{"compound": "3C-SiC", "space_group": "F-43m", "system": "silicon-site rhodium, q = +1, defect density 1×10²⁰ cm⁻³, RTA at 300 K, without phonon-carrier scattering", "method": "r2SCAN + T-matrix and Boltzmann transport", "remark": "this method missed its lab check on dopants that give free carriers; the defect's scattering is probably a little low; may not be converged in the phonon mesh", "phonon frequency at 50% cumulative lattice thermal conductivity [THz]": 2.2, "MFP below which phonons contribute 50% of the lattice thermal conductivity [nm]": 1400}